DFT results

crystal & symmetry & system & method & lattice thermal conductivity (κ$_{l}$) along [100] [W/m-K] & b-axis lattice thermal conductivity [W/m-K] & phonon thermal conductivity parallel to c [W/m-K] \\
\hline
tetragonal barium gallium aluminum selenide BaGaAlSe$_{4}$ & P4/nbm & at a temperature of 600 K & r2SCAN+rVV10 & 0.93 & 0.93 & 2.3 \\
rhombohedral La$_{2}$MgSiO$_{6}$ & R$\bar{3}$ & at a temperature of 600 K & DFT-r2SCAN & 2.9 & 2.9 & 3.4 \\
tetragonal ordered Mg$_{0.75}$Cd$_{0.125}$Zn$_{0.125}$O & P4/mmm & at a temperature of 600 K & DFT-r2SCAN & 5.6 & 5.6 & 5.4 \\
monoclinic aluminum tantalum oxide AlTaO$_{4}$ & P2$_{1}$/c & at a temperature of 600 K & DFT-r2SCAN & 3.9 & 3.9 & 5.3 \\